DFT results

Crystal	Case	Functional	Remark	Isotropic component of the phosphorus-31 hyperfine tensor [MHz]	Dipolar ³¹P hyperfine coupling T (A∥ = A_iso + 2T) [MHz]
zinc-blende GaP	Cu substituting for Ga (Cu_Ga), charge 0, spin 1, about C3v symmetry, nucleus: P with 1 Cu at 2.31 Å and 3 Ga at 2.34 to 2.37 Å, 2.31 Å from the atom with the most spin, mean of 3 alike	DD-PBE0 on HSE06 geometries	sensitive to the k-mesh; the isotropic part lacks core polarization	73.7	36.0